Calculated properties

- KNaLaTaO5 (P4/nmm, no. 129): r2SCAN meta-GGA root mean square atomic displacement (Ta, ∥ c, 298 K) 0.067 angstrom, Ta RMS displacement ⊥ c at 298 K 0.070 angstrom, root mean square atomic displacement (O, ∥ c, 298 K) 0.112 angstrom, O RMS displacement ⊥ c at 298 K 0.094 angstrom
- γ-Li3PS4: r2SCAN meta-GGA root mean square displacement (RMSD) of S along the crystallographic a axis at 298 K 0.127 angstrom, √⟨u_b²⟩ of S at 298 K 0.130 angstrom, root mean square atomic displacement (S, ∥ c, 298 K) 0.130 angstrom
- AgNiGaF6 (P-31c): r2SCAN+U root mean square atomic displacement (Ag, ∥ c, 298 K) 0.110 angstrom, Ag RMS displacement ⊥ c at 298 K 0.132 angstrom, root mean square atomic displacement (Ni, ∥ c, 298 K) 0.128 angstrom, Ni RMS displacement ⊥ c at 298 K 0.094 angstrom, root mean square atomic displacement (Ga, ∥ c, 298 K) 0.123 angstrom, Ga RMS displacement ⊥ c at 298 K 0.092 angstrom
- scandium zirconium nitride (Sc3ZrN4) (Cmmm, no. 65): r2SCAN meta-GGA root mean square displacement (RMSD) of N along the crystallographic a axis at 298 K 0.060 angstrom, √⟨u_b²⟩ of N at 298 K 0.060 angstrom, root mean square atomic displacement (N, ∥ c, 298 K) 0.060 angstrom
- sodium niobium selenide (NaNbSe2) (P63/mmc, no. 194): r2SCAN meta-GGA root mean square atomic displacement (Na, ∥ c, 298 K) 0.108 angstrom, Na RMS displacement ⊥ c at 298 K 0.121 angstrom, root mean square atomic displacement (Nb, ∥ c, 298 K) 0.066 angstrom, Nb RMS displacement ⊥ c at 298 K 0.071 angstrom, root mean square atomic displacement (Se, ∥ c, 298 K) 0.072 angstrom, Se RMS displacement ⊥ c at 298 K 0.079 angstrom
- C6H14Cl4N4 (Pnnm, no. 58): r2SCAN+rVV10 root mean square displacement (RMSD) of C along the crystallographic a axis at 298 K 0.135 angstrom, √⟨u_b²⟩ of C at 298 K 0.134 angstrom, root mean square atomic displacement (C, ∥ c, 298 K) 0.110 angstrom, root mean square displacement (RMSD) of H along the crystallographic a axis at 298 K 0.189 angstrom, √⟨u_b²⟩ of H at 298 K 0.205 angstrom, root mean square atomic displacement (H, ∥ c, 298 K) 0.172 angstrom
- NASICON LiTi2(PO4)3: r2SCAN meta-GGA root mean square atomic displacement (O, ∥ c, 298 K) 0.102 angstrom, O RMS displacement ⊥ c at 298 K 0.099 angstrom
- calcium magnesium zinc oxide (CaMg6ZnO8) (P4/mmm, no. 123): r2SCAN meta-GGA root mean square atomic displacement (Ca, ∥ c, 298 K) 0.062 angstrom, Ca RMS displacement ⊥ c at 298 K 0.055 angstrom, root mean square atomic displacement (Mg, ∥ c, 298 K) 0.066 angstrom, Mg RMS displacement ⊥ c at 298 K 0.071 angstrom, root mean square atomic displacement (Zn, ∥ c, 298 K) 0.077 angstrom, Zn RMS displacement ⊥ c at 298 K 0.071 angstrom
- Ni(SCN)2 (C2/m, no. 12): r2SCAN+rVV10 root mean square displacement (RMSD) of N along the crystallographic a axis at 298 K 0.092 angstrom, √⟨u_b²⟩ of N at 298 K 0.130 angstrom, root mean square atomic displacement (N, ∥ c, 298 K) 0.126 angstrom, root mean square displacement (RMSD) of S along the crystallographic a axis at 298 K 0.093 angstrom, √⟨u_b²⟩ of S at 298 K 0.117 angstrom, root mean square atomic displacement (S, ∥ c, 298 K) 0.115 angstrom
- Na3Gd(BO3)2 (P21/c, no. 14): r2SCAN meta-GGA root mean square displacement (RMSD) of B along the crystallographic a axis at 298 K 0.089 angstrom, √⟨u_b²⟩ of B at 298 K 0.088 angstrom, root mean square atomic displacement (B, ∥ c, 298 K) 0.084 angstrom, root mean square displacement (RMSD) of O along the crystallographic a axis at 298 K 0.117 angstrom, √⟨u_b²⟩ of O at 298 K 0.105 angstrom, root mean square atomic displacement (O, ∥ c, 298 K) 0.106 angstrom
- K2HI (Pnma, no. 62): r2SCAN+rVV10 root mean square displacement (RMSD) of K along the crystallographic a axis at 298 K 0.175 angstrom, √⟨u_b²⟩ of K at 298 K 0.171 angstrom, root mean square atomic displacement (K, ∥ c, 298 K) 0.184 angstrom, root mean square displacement (RMSD) of H along the crystallographic a axis at 298 K 0.208 angstrom, √⟨u_b²⟩ of H at 298 K 0.216 angstrom, root mean square atomic displacement (H, ∥ c, 298 K) 0.205 angstrom
- α-AgSbS2 (C2/c, no. 15): r2SCAN meta-GGA root mean square displacement (RMSD) of S along the crystallographic a axis at 298 K 0.130 angstrom, √⟨u_b²⟩ of S at 298 K 0.154 angstrom, root mean square atomic displacement (S, ∥ c, 298 K) 0.134 angstrom